DFT results

| Compound | Space group | Case | Method | Remark | Lowest plasmon energy for the most conductive or the average polarisation [eV] |
|---|---|---|---|---|---|
| ZrRu2Zn | Fm-3m | - | r2SCAN+rVV10, for the best-conducting or the mean polarisation | - | 14.78 |
| Sc2ZnTe5 | P3m1 | wavelength: 1550, thickness: 10 | PBEsol, for the best-conducting or the mean polarisation | above a zero of ε1 at 1.41 eV that is too damped to count | 15.95 |
| CaBiI | Cmcm | - | r2SCAN, for the best-conducting or the mean polarisation | - | 2.43 |
| RuZrB3 | Cmcm | wavelength: 450, thickness: 10 | PBEsol, for the best-conducting or the mean polarisation | - | 21.81 |
| CaCu5-type Cu5Y | - | - | r2SCAN, for the best-conducting or the mean polarisation | above a zero of ε1 at 3.94 eV that is too damped to count | 12.47 |
| CaHf3S6 | C2/m | wavelength: 633, thickness: 10 | PBEsol, for the best-conducting or the mean polarisation | - | 1.56 |
| MgAuAl | Pnma | wavelength: 300, thickness: 10 | PBE, for the best-conducting or the mean polarisation | - | 14.65 |
| PtSrB | P-6m2 | wavelength: 532, thickness: 10 | PBEsol, for the best-conducting or the mean polarisation | - | 7.86 |